DFT results

PBE predicts that an As atom occupying a C lattice site (As_C) (3-fold site) in TiAl3C3 (P6_3/mmc) (1 in 18) has a lattice constant a of 3.346 Å, a lattice constant c of 16.53 Å, a mean distance from the doped site to its 3 nearest neighbours of 2.425 Å and a change in volume per atom of 3.357 %. r2SCAN gives HfTa2NbC4 (P-1) a lattice constant a of 3.186 Å, a lattice constant b of 5.520 Å, a lattice constant c of 5.524 Å, a density of 12.35 g/cm³, a mean distance to the nearest neighbour of 2.237 Å and a mean distance from Hf to its 6 nearest neighbours of 2.281 Å. PBEsol gives Mg substituting for Fe in HFeSe2 (Pnnm) (under +0.8% of biaxial strain in the (001) plane (on the ordered crystal's own axes), 25% Mg) a lattice constant a of 5.243 Å, a lattice constant b of 5.842 Å, a lattice constant c of 3.759 Å, a mean distance from the doped site to its 6 nearest neighbours of 2.552 Å and a change in volume per atom of 4.571 %. r2SCAN predicts that C substituting for N (next to 3 Al and 1 Ga) in Ga5AlN3P3 (P3m1) (1 in 9) has a lattice constant a of 3.487 Å, a lattice constant c of 17.48 Å, a mean distance from the doped site to its 4 nearest neighbours of 2.049 Å and a change in volume per atom of -0.187 %.